When C9H9NO2S (P-1, no. 2) is calculated with r2SCAN+rVV10, the energy above hull is 246 meV/atom, the cohesive energy is 4.88 eV/atom and the density is 1.50 g/cm³.
When Ba4Rh (Cmmm, no. 65) is calculated with r2SCAN+rVV10 (remark: metallic, and in good metals electrons carry most of the heat), the bulk over shear modulus is 2.08, the longitudinal sound speed is 2.04 km/s, the transverse sound speed is 1.10 km/s, the mean sound speed is 1.23 km/s, the Debye temperature is 99 K and the minimum lattice thermal conductivity is 0.17 W/(m K).
When N3TaZr (Pnma, no. 62) is calculated with r2SCAN with spin–orbit coupling, the valence spin splitting is 0.00 meV, the valence spin splitting coefficient α is 0.00 eV Å, the conduction spin splitting is 0.00 meV and the conduction spin splitting coefficient α is 0.00 eV Å.
When Au9Mg2Zn (P4/mmm, no. 123) is calculated with DFT-r2SCAN, the formation energy is -0.30 eV per atom.